| compound | symmetry | functional | remark | energy of mixing from CaAu5 and CaAg5 in the F-43m structure [meV/atom] |
|---|---|---|---|---|
| CaAg₃Au₂ | Imm2, no. 44 | DFT-LDA | doubtful: it includes the strain energy of another functional's geometry | -45.52 |